Heusler Rh2MnSn [No. 225] by PBEsol → spin moment of Rh 0.00 μB, spin moment of Mn 3.64 μB
HoRh [Pm-3m] by optB88-vdW (remark: 4f moments left out) → spin moment of Rh 0.00 μB